Calculated properties

Compound & Space group & Functional & Heat of formation [eV atom⁻¹] \\
\hline
Sc2PtAs & Amm2 & DFT (r2SCAN) & -1.4 \\
NiV₂Se₄ & P-3m1, trigonal & r²SCAN+rVV10 & -0.8 \\
LiTi₂Cl₆ & C2/m, monoclinic & r²SCAN+U+rVV10 & -1.9 \\
NiCuSn2 & P-3m1 & DFT (r2SCAN) & -0.1 \\
Ni₅Pt₆Sn & Immm, orthorhombic & DFT (r2SCAN) & -0.2 \\
W3Cr3B4 & Amm2 & DFT (r2SCAN) & -0.3 \\
RbGdAgTe₃ & Cmcm, orthorhombic & r²SCAN+rVV10 & -1.1 \\
LiAc₂HS₃ & Immm, orthorhombic & DFT (r2SCAN) & -2.0 \\
RaGd₂Si₃O₁₀ & P2₁/m, monoclinic & DFT (r2SCAN) & -3.4 \\
Ag₃ZnF₇ & Cm, monoclinic & DFT (r2SCAN) & -1.6 \\
VPtGa & Cmmm, orthorhombic & DFT (r2SCAN) & -0.6 \\
Rb₄Np₃PuSe₈ & R-3m, rhombohedral & r²SCAN+rVV10 & -1.8 \\